With DFT-PBEsol, we obtain for NiAuSn4 [P4/mmm] (lattice parameters set to NiAuIn4 values) a reflectivity at 589 nm of 69.49 %, a n(589 nm) of 2.443, an extinction coefficient k at 589 nm of 4.492, a n(193 nm) of 0.935 and an extinction coefficient k at 193 nm of 2.230.
With TPSSh, we obtain for strontium dioxide [Pnma] (biaxial ε_∥ = -0.8%, (001) plane) a reflectivity at 589 nm of 6.580 %, a n(589 nm) of 1.690, an extinction coefficient k at 589 nm of 0.000, a n(193 nm) of 1.843 and an extinction coefficient k at 193 nm of 0.149.
With TM, we obtain for Si2Te3 [P-31m] a reflectivity at 589 nm of 43.78 %, a n(589 nm) of 4.440, an extinction coefficient k at 589 nm of 1.412, a n(193 nm) of 1.020 and an extinction coefficient k at 193 nm of 2.361.
With TM, we obtain for Cs3CrO8 [I-42m] a reflectivity at 589 nm of 12.75 %, a n(589 nm) of 2.111, an extinction coefficient k at 589 nm of 0.005, a n(193 nm) of 1.739 and an extinction coefficient k at 193 nm of 0.461.
Calculations on tantalum monophosphide [I41md] (biaxial ε_∥ = -3%, (100) plane) with DFT (LDA) yield a reflectivity at 589 nm of 49.08 %, a n(589 nm) of 4.086, an extinction coefficient k at 589 nm of 2.497, a n(193 nm) of 2.580 and an extinction coefficient k at 193 nm of 2.627.
Calculations on Ag2ZnSnSTe3 [Cm] (biaxial ε_∥ = -2%, (001) plane) with DFT-PBEsol yield a reflectivity at 589 nm of 30.57 %, a n(589 nm) of 3.230, an extinction coefficient k at 589 nm of 0.846, a n(193 nm) of 1.440 and an extinction coefficient k at 193 nm of 2.087.
With DFT-PBEsol, we obtain for Y6OsO12 [R-3] a reflectivity at 589 nm of 21.95 %, a n(589 nm) of 2.643, an extinction coefficient k at 589 nm of 0.522, a n(193 nm) of 2.690 and an extinction coefficient k at 193 nm of 1.059.
With DFT-PBEsol, we obtain for SnPTe3 [P21/m] (lattice parameters set to SnAsTe3 values) a reflectivity at 589 nm of 58.80 %, a n(589 nm) of 3.979, an extinction coefficient k at 589 nm of 3.720, a n(193 nm) of 0.913 and an extinction coefficient k at 193 nm of 1.978.
Calculations on Sr2Rh2GeSi [P4mm] with AM05 yield a reflectivity at 589 nm of 42.72 %, a n(589 nm) of 2.100, an extinction coefficient k at 589 nm of 2.248, a n(193 nm) of 1.396 and an extinction coefficient k at 193 nm of 1.401.
Calculations on VSi2 [Pnma] with MS0 yield a reflectivity at 589 nm of 44.06 %, a n(589 nm) of 4.314, an extinction coefficient k at 589 nm of 1.616, a n(193 nm) of 1.979 and an extinction coefficient k at 193 nm of 3.910. When VSi2 (P6222) is measured, the refractive index is 3.849.
Calculations on Cd3SnS3Te [Amm2] with DFT (r2SCAN) yield a reflectivity at 589 nm of 34.85 %, a n(589 nm) of 3.140, an extinction coefficient k at 589 nm of 1.462, a n(193 nm) of 1.410 and an extinction coefficient k at 193 nm of 1.701.
With optPBE-vdW, we obtain for SrPbZnSb2 [Cmc21] a reflectivity at 589 nm of 56.03 %, a n(589 nm) of 4.303, an extinction coefficient k at 589 nm of 3.321, a n(193 nm) of 0.565 and an extinction coefficient k at 193 nm of 1.826.
Calculations on ordered SnS0.5Te0.5 [P4/mmm] with r²SCAN+rVV10 yield a reflectivity at 589 nm of 64.50 %, a n(589 nm) of 4.501, an extinction coefficient k at 589 nm of 4.523, a n(193 nm) of 1.243 and an extinction coefficient k at 193 nm of 1.519.
Calculations on Hf3InN [Pm-3m] with DFT (r2SCAN) yield a reflectivity at 589 nm of 39.38 %, a n(589 nm) of 3.516, an extinction coefficient k at 589 nm of 1.675, a n(193 nm) of 1.718 and an extinction coefficient k at 193 nm of 1.845.
Calculations on molybdenum trisulphide [P-421m] with TASK yield a reflectivity at 589 nm of 60.36 %, a n(589 nm) of 3.110, an extinction coefficient k at 589 nm of 3.806, a n(193 nm) of 1.002 and an extinction coefficient k at 193 nm of 1.276.
Calculations on Zn2Cd2SSe3 [P-421m] (lattice parameters set to Mg2Zn2SSe3 values) with B3PW91 yield a reflectivity at 589 nm of 18.69 %, a n(589 nm) of 2.523, an extinction coefficient k at 589 nm of 0.000, a n(193 nm) of 3.234 and an extinction coefficient k at 193 nm of 1.466.
Calculations on Ir3PtAl4 [P2/m] with MVS yield a reflectivity at 589 nm of 49.60 %, a n(589 nm) of 2.808, an extinction coefficient k at 589 nm of 2.790, a n(193 nm) of 2.184 and an extinction coefficient k at 193 nm of 1.766.
Calculations on tantalum(V) oxide [C2/m] (at 12 GPa) with DFT-PBEsol (remark: doubtful: two programs disagree under PBEsol) yield a reflectivity at 589 nm of 19.37 % and an extinction coefficient k at 193 nm of 1.222.
Calculations on high-pressure clinoenstatite (MgSiO3) [C2/c] (+2% biaxial strain in the (100) plane) with mBEEF yield a reflectivity at 589 nm of 5.714 %, a n(589 nm) of 1.628, an extinction coefficient k at 589 nm of 0.000, a n(193 nm) of 1.841 and an extinction coefficient k at 193 nm of 0.033. As measured, unstrained MgSiO3 (phase not stated) has a refractive index of 1.65 (at 589 nm).
Calculations on Pt3AgGa2 [P4/mmm] with DFT (r2SCAN) yield a reflectivity at 589 nm of 51.19 %, a n(589 nm) of 2.744, an extinction coefficient k at 589 nm of 2.910, a n(193 nm) of 2.117 and an extinction coefficient k at 193 nm of 1.635.
Calculations on Mg4CuGa [I422] (at 8 GPa) with DFT-PBEsol yield a reflectivity at 589 nm of 80.16 %, a n(589 nm) of 1.692, an extinction coefficient k at 589 nm of 5.182, a n(193 nm) of 0.352 and an extinction coefficient k at 193 nm of 1.710.
Calculations on CoTi3Cu4 [P4mm] with EV93 yield a reflectivity at 589 nm of 59.55 %, a n(589 nm) of 2.747, an extinction coefficient k at 589 nm of 3.623, a n(193 nm) of 1.102 and an extinction coefficient k at 193 nm of 1.915.
Calculations on CaYSe2 [R-3m] (+3% biaxial strain in the (0001) plane) with DFT (r2SCAN) yield a reflectivity at 589 nm of 7.221 %, a n(589 nm) of 1.238, an extinction coefficient k at 589 nm of 0.573, a n(193 nm) of 2.419 and an extinction coefficient k at 193 nm of 1.878.
With DFT-PBEsol, we obtain for Ru2RhNi2Ga5 [R-3m] a reflectivity at 589 nm of 47.55 %, a n(589 nm) of 2.847, an extinction coefficient k at 589 nm of 2.629, a n(193 nm) of 2.462 and an extinction coefficient k at 193 nm of 2.422.